Computed values

| Compound | Case | Method | Remark | Result |
|---|---|---|---|---|
| amorphous multicomponent oxide with In, Ga and Zn cations in a mole ratio of 1:2:1 | O atom (bonded to 2 In and 2 Zn; 3.98 Å from the defect) at interstitial H (charge -1; as a hydroxyl; nearest metals Zn at 2.2 Å, Ga at 2.2 Å, In at 2.7 Å, Zn at 2.8 Å and Ga at 3.1 Å) | DFT (r2SCAN) | such values missed their lab check; a learned potential made the glass; metals trap two of the electrons, and in HSE06 such forms are almost never as stable as charge +1 | nuclear quadrupole coupling constant C_Q of ¹⁷O -2.16 MHz; asymmetry parameter of the nuclear quadrupole interaction 0.33 |
| In-Zn-O in the amorphous phase (In:Zn at. ratio 1:1) | O atom (bonded to 2 In and 2 Zn; 3.35 Å from the defect) (the higher in coupling of 2 such) at an O vacancy (charge 0; the missing O was bonded to 1 In and 2 Zn; nearest metals Zn at 1.7 Å, In at 1.8 Å, Zn at 2.3 Å, Zn at 3.4 Å and Zn at 3.5 Å) | HSE06 on r²SCAN geometries | such values missed their lab check; a learned potential made the glass; the structure isn't a minimum in HSE06 | nuclear quadrupole coupling constant C_Q of ¹⁷O 2.90 MHz |
| In-Ga-O in the amorphous phase (In:Ga at. ratio 1:2) | O atom (bonded to 2 In and 1 Ga; 2.57 Å from the defect) at interstitial H (charge +1; as a hydroxyl; nearest metals Ga at 2.3 Å, Ga at 2.7 Å, In at 2.7 Å, Ga at 2.8 Å and Ga at 2.9 Å) | LAK on r²SCAN geometries | such values missed their lab check; a learned potential made the glass; includes a lasting rearrangement of the glass | nuclear quadrupole coupling constant C_Q of ¹⁷O 4.95 MHz |
| amorphous In-Ga oxide (In:Ga = 2:1) | O atom (bonded to 3 In and 1 Ga; 2.93 Å from the defect) at interstitial H (charge -1; as a hydroxyl; nearest metals In at 2.5 Å, In at 2.6 Å, In at 2.7 Å, Ga at 2.8 Å and Ga at 3.1 Å) | LAK on r²SCAN geometries | such values missed their lab check; a learned potential made the glass; metals trap two of the electrons, and in HSE06 such forms are almost never as stable as charge +1; includes a lasting rearrangement of the glass | nuclear quadrupole coupling constant C_Q of ¹⁷O 2.47 MHz |
| Ga-Zn-O in the amorphous phase (Ga:Zn at. ratio 2:1) | O atom (bonded to 3 Ga; 2.43 Å from the defect) at an O vacancy holding two H (charge 0; as two H on metals; the missing O was bonded to 2 Ga and 2 Zn; nearest metals Zn at 1.7 Å, Ga at 2.0 Å, Ga at 2.2 Å, Zn at 2.4 Å and Zn at 3.5 Å) | DFT (r2SCAN) | such values missed their lab check; a learned potential made the glass | nuclear quadrupole coupling constant C_Q of ¹⁷O 5.65 MHz; asymmetry parameter of the nuclear quadrupole interaction 0.25 |
| InGaZnO4 in the amorphous phase | O atom (bonded to 1 In, 1 Ga and 1 Zn; 2.98 Å from the defect) at interstitial H (charge -1; as H on metal; nearest metals Ga at 1.7 Å, Zn at 1.7 Å, Zn at 2.7 Å, Ga at 3.3 Å and Ga at 3.3 Å) | DFT (r2SCAN) | such values missed their lab check; a learned potential made the glass; usually not the lowest form at this charge; includes a lasting rearrangement of the glass | nuclear quadrupole coupling constant C_Q of ¹⁷O 4.96 MHz; asymmetry parameter of the nuclear quadrupole interaction 0.38 |
| In-Ga-O in the amorphous phase (In:Ga at. ratio 1:1) | O atom (bonded to 1 In and 2 Ga; 3.96 Å from the defect) at interstitial H (charge +1; as a hydroxyl; nearest metals Ga at 2.3 Å, Ga at 2.5 Å, In at 2.7 Å, In at 2.8 Å and Ga at 3.3 Å) | HSE06 on r²SCAN geometries | such values missed their lab check; a learned potential made the glass; includes a lasting rearrangement of the glass | nuclear quadrupole coupling constant C_Q of ¹⁷O 4.77 MHz |
| amorphous multicomponent oxide with In, Ga and Zn cations in a mole ratio of 1:3:6 | O atom (neighbours Ga at 1.86 Å (which has 4 O), Ga at 1.88 Å (4 O), Zn at 2.02 Å (4 O), Zn at 2.18 Å (4 O); H at 2.25 Å; 2.25 Å from the defect) at interstitial H (charge -1; as H on metal; nearest metals Zn at 1.7 Å, Ga at 1.9 Å, Zn at 2.1 Å, Ga at 2.4 Å and Zn at 2.9 Å) | DFT (r2SCAN) | such values missed their lab check; a learned potential made the glass; usually not the lowest form at this charge | nuclear quadrupole coupling constant C_Q of ¹⁷O 3.22 MHz; asymmetry parameter of the nuclear quadrupole interaction 0.37 |
| amorphous multicomponent oxide with In, Ga and Zn cations in a mole ratio of 1:4:1 | O atom (bonded to 3 Ga; 3.68 Å from the defect) at interstitial H (charge +1; as a hydroxyl; nearest metals Zn at 2.4 Å, Ga at 2.6 Å, In at 2.7 Å, Ga at 2.9 Å and Ga at 3.3 Å) | LAK on r²SCAN geometries | such values missed their lab check; a learned potential made the glass | nuclear quadrupole coupling constant C_Q of ¹⁷O 5.45 MHz |
| amorphous multicomponent oxide with In, Ga and Zn cations in a mole ratio of 2:3:1 | O atom (bonded to 1 In, 1 Ga and 1 Zn; 2.86 Å from the defect) at an O vacancy holding one H (charge +1; as H on metal; the missing O was bonded to 1 In, 1 Ga and 2 Zn; nearest metals Zn at 1.9 Å, Zn at 2.0 Å, Ga at 2.1 Å, In at 2.4 Å and In at 3.3 Å) | HSE06 on r²SCAN geometries | such values missed their lab check; a learned potential made the glass | nuclear quadrupole coupling constant C_Q of ¹⁷O 4.73 MHz |
| Ga-Zn-O in the amorphous phase (Ga:Zn at. ratio 5:1) | O atom (bonded to 3 Ga; 2.75 Å from the defect) at an O vacancy holding two H (charge +2; as one H on metal and a hydroxyl; the missing O was bonded to 3 Ga; nearest metals Ga at 1.8 Å, Ga at 2.0 Å, Ga at 2.2 Å, Ga at 3.1 Å and Zn at 3.6 Å) | DFT (r2SCAN) | such values missed their lab check; a learned potential made the glass | nuclear quadrupole coupling constant C_Q of ¹⁷O 5.27 MHz; asymmetry parameter of the nuclear quadrupole interaction 0.39 |
| amorphous In-Ga oxide (In:Ga = 1:5) | O atom (bonded to 3 Ga; 3.98 Å from the defect) at interstitial H (charge -1; as a hydroxyl; nearest metals Ga at 2.5 Å, Ga at 2.5 Å, Ga at 2.6 Å, Ga at 2.6 Å and Ga at 3.0 Å) | HSE06 on r²SCAN geometries | such values missed their lab check; a learned potential made the glass; metals trap two of the electrons, and in HSE06 such forms are almost never as stable as charge +1 | nuclear quadrupole coupling constant C_Q of ¹⁷O 4.38 MHz |
| amorphous multicomponent oxide with In, Ga and Zn cations in a mole ratio of 2:1:3 | O atom (bonded to 2 In and 2 Zn; 3.37 Å from the defect) at an O vacancy holding one H (charge -1; as H on metal; the missing O was bonded to 3 In; nearest metals In at 2.1 Å, In at 2.6 Å, In at 2.6 Å, Ga at 2.6 Å and Ga at 3.1 Å) | LAK on r²SCAN geometries | such values missed their lab check; a learned potential made the glass; the structure isn't a minimum in HSE06; it may ionize in a larger cell; metals trap two of the electrons, and in HSE06 such forms are almost never as stable as charge +1 | nuclear quadrupole coupling constant C_Q of ¹⁷O -1.78 MHz |
| In-Zn-O in the amorphous phase (In:Zn at. ratio 2:1) | O atom (bonded to 4 Zn; 3.02 Å from the defect) at two interstitial H from a split H2 (charge 0; as one H on metal and a hydroxyl; the metals nearest to either H are Zn at 1.6 Å, Zn at 1.7 Å, In at 2.6 Å, Zn at 2.6 Å and In at 2.6 Å) | LAK on r²SCAN geometries | such values missed their lab check; a learned potential made the glass | nuclear quadrupole coupling constant C_Q of ¹⁷O 0.97 MHz |
| amorphous In-Ga oxide (In:Ga = 3:1) | O atom (bonded to 3 In and 1 Ga; 3.33 Å from the defect) at an O vacancy holding one H (charge -1; as H on metal; the missing O was bonded to 4 In; nearest metals In at 2.0 Å, In at 2.3 Å, In at 2.3 Å, In at 2.3 Å and In at 3.6 Å) | LAK on r²SCAN geometries | such values missed their lab check; a learned potential made the glass; it may ionize in a larger cell; metals trap two of the electrons, and in HSE06 such forms are almost never as stable as charge +1 | nuclear quadrupole coupling constant C_Q of ¹⁷O -1.69 MHz |
| In2O3 in the amorphous phase | O atom (bonded to 4 In; 3.78 Å from the defect) at interstitial H (charge -1; as a hydroxyl; nearest metals In at 2.5 Å, In at 2.6 Å, In at 2.7 Å, In at 2.8 Å and In at 2.9 Å) | HSE06 on r²SCAN geometries | such values missed their lab check; a learned potential made the glass; it may ionize in a larger cell; metals trap two of the electrons, and in HSE06 such forms are almost never as stable as charge +1; includes a lasting rearrangement of the glass | nuclear quadrupole coupling constant C_Q of ¹⁷O 3.59 MHz |
| amorphous multicomponent oxide with In, Ga and Zn cations in a mole ratio of 5:1:6 | O atom (bonded to 2 In and 1 Zn at 1.94 to 2.24 Å), pristine structure from quench run 7 | HSE06 on r²SCAN geometries | such values missed their lab check; a learned potential made the glass | nuclear quadrupole coupling constant C_Q of ¹⁷O 3.30 MHz |
| amorphous multicomponent oxide with In, Ga and Zn cations in a mole ratio of 3:1:2 | O atom (bonded to 1 In, 1 Ga and 2 Zn; to 2 In and 2 Zn without the defect; 2.83 Å from the defect) at interstitial H (charge -1; as a hydroxyl; nearest metals In at 2.5 Å, In at 2.6 Å, Zn at 2.6 Å, Zn at 2.7 Å and Zn at 2.7 Å) | DFT (r2SCAN) | such values missed their lab check; a learned potential made the glass; metals trap two of the electrons, and in HSE06 such forms are almost never as stable as charge +1; includes a lasting rearrangement of the glass | nuclear quadrupole coupling constant C_Q of ¹⁷O 2.16 MHz; asymmetry parameter of the nuclear quadrupole interaction 0.87 |
| amorphous multicomponent oxide with In, Ga and Zn cations in a mole ratio of 4:1:1 | O atom (bonded to 4 In; 3.11 Å from the defect) at an O vacancy (charge 0; the missing O was bonded to 4 In; nearest metals In at 1.8 Å, In at 2.1 Å, In at 2.2 Å, In at 2.8 Å and In at 3.5 Å) | HSE06 on r²SCAN geometries | such values missed their lab check; a learned potential made the glass; includes a lasting rearrangement of the glass | nuclear quadrupole coupling constant C_Q of ¹⁷O -1.32 MHz |
| Ga-Zn-O in the amorphous phase (Ga:Zn at. ratio 1:5) | O atom (bonded to 4 Zn; 2.55 Å from the defect) at an O vacancy with one H 2.6 Å away (charge -1; as H on metal; the missing O was bonded to 1 Ga and 2 Zn; the metals nearest to the vacant site are Zn at 1.4 Å, Zn at 1.5 Å, Zn at 1.8 Å, Ga at 2.5 Å and Zn at 2.9 Å) | DFT (r2SCAN) | such values missed their lab check; a learned potential made the glass; it may ionize in a larger cell; metals trap two of the electrons, and in HSE06 such forms are almost never as stable as charge +1 | nuclear quadrupole coupling constant C_Q of ¹⁷O -2.47 MHz; asymmetry parameter of the nuclear quadrupole interaction 0.32 |
| amorphous multicomponent oxide with In, Ga and Zn cations in a mole ratio of 3:1:1 | O atom (bonded to 2 In and 1 Ga at 1.90 to 2.11 Å), pristine structure from quench run 8 | DFT (r2SCAN) | such values missed their lab check; a learned potential made the glass | nuclear quadrupole coupling constant C_Q of ¹⁷O 4.97 MHz; asymmetry parameter of the nuclear quadrupole interaction 0.22 |
| amorphous In-Ga-Zn oxide (In:Ga:Zn = 3:2:1) | O atom (bonded to 3 In and 1 Ga; to 2 In and 1 Ga without the defect; 2.60 Å from the defect) at an O vacancy holding one H (charge -1; as H on metal; the missing O was bonded to 2 In and 1 Ga; nearest metals Ga at 1.7 Å, In at 1.8 Å, In at 2.2 Å, Ga at 3.1 Å and Ga at 3.4 Å) | DFT (r2SCAN) | such values missed their lab check; a learned potential made the glass; it may ionize in a larger cell; metals trap two of the electrons, and in HSE06 such forms are almost never as stable as charge +1 | nuclear quadrupole coupling constant C_Q of ¹⁷O 3.52 MHz; asymmetry parameter of the nuclear quadrupole interaction 0.50 |
| Ga2O3 in the amorphous phase | O atom (bonded to 3 Ga; 2.92 Å from the defect) at an O vacancy (charge 0; the missing O was bonded to 4 Ga; nearest metals Ga at 2.0 Å, Ga at 2.1 Å, Ga at 2.3 Å, Ga at 2.3 Å and Ga at 3.1 Å) | HSE06 on r²SCAN geometries | such values missed their lab check; a learned potential made the glass | nuclear quadrupole coupling constant C_Q of ¹⁷O 6.06 MHz |
| amorphous Ga-Zn oxide (Ga:Zn = 1:2) | O atom (bonded to 1 Ga and 2 Zn; to 1 Ga and 3 Zn without the defect; 2.87 Å from the defect) at an O vacancy holding two H (charge 0; as two H on metals; the missing O was bonded to 1 Ga and 3 Zn; nearest metals Zn at 2.0 Å, Ga at 2.2 Å, Zn at 2.3 Å, Zn at 2.3 Å and Ga at 3.3 Å) | LAK on r²SCAN geometries | such values missed their lab check; a learned potential made the glass | nuclear quadrupole coupling constant C_Q of ¹⁷O 4.31 MHz |